Calculated properties

- SrPt3Sn2 (P6/mmm): PET-MAD-S 1.6 (machine-learned potential) B0 118 GPa
- cadmium aluminate (CdAl2O4) (P-42m): PBEsol B0 109 GPa